1. gaseous InMe2(SiMe3), name: dimethyl(trimethylsilyl)indium: G0W0@ωB97X-D3(BJ)//ωB97X-D3(BJ) (remark: not checked against measurements) vertical ionization energy from occupied level 8 (counted from the HOMO, degenerate levels as one) 14.5 eV, vertical ionization energy from occupied level 9 (counted from the HOMO, degenerate levels as one) 15.5 eV, vertical ionization energy from occupied level 10 (counted from the HOMO, degenerate levels as one) 21.0 eV, vertical ionization energy from occupied level 11 (counted from the HOMO, degenerate levels as one) 21.4 eV, vertical ionization energy from occupied level 12 (counted from the HOMO, degenerate levels as one) 21.9 eV, vertical ionization energy from occupied level 13 (counted from the HOMO, degenerate levels as one) 22.9 eV
2. gaseous Mg(OEt)2, name: diethoxomagnesium: G0W0@ωB97X-D3(BJ)//ωB97X-D3(BJ) (remark: not checked against measurements) vertical ionization energy from occupied level 8 (counted from the HOMO, degenerate levels as one) 19.8 eV, vertical ionization energy from occupied level 9 (counted from the HOMO, degenerate levels as one) 19.9 eV, vertical ionization energy from occupied level 10 (counted from the HOMO, degenerate levels as one) 23.5 eV, vertical ionization energy from occupied level 11 (counted from the HOMO, degenerate levels as one) 29.5 eV
3. gaseous TeCl4, name: tellurium tetrachloride: G0W0@ωB97X-D3(BJ)//ωB97X-D3(BJ) (remark: not checked against measurements) vertical ionization energy from occupied level 8 (counted from the HOMO, degenerate levels as one) 15.6 eV, vertical ionization energy from occupied level 9 (counted from the HOMO, degenerate levels as one) 20.8 eV, vertical ionization energy from occupied level 10 (counted from the HOMO, degenerate levels as one) 24.7 eV, vertical ionization energy from occupied level 11 (counted from the HOMO, degenerate levels as one) 26.2 eV, vertical ionization energy from occupied level 12 (counted from the HOMO, degenerate levels as one) 27.6 eV